## dried a-SiO$_{2}$ slab with a free OH coverage of 1.4 nm⁻² and strained Si exposed at the surface, Si atom (bonded to 3 H and N) of intact adsorbed SiH3(NiPr2), adsorbed at an areal density of 0.69/nm²
PBEsol ΔSCF on r²SCAN+rVV10 geometries results
remark: not checked against measurements; one small patch, and a learned potential made the glass; the surface is metastable, as it has a lower form; at best metastable, as a reacted form is lower
ΔBE(Si 2p3/2) vs. Si bonded to 3 H and N in SiH$_{3}$(NiPr$_{2}$)(g): 0.85 eV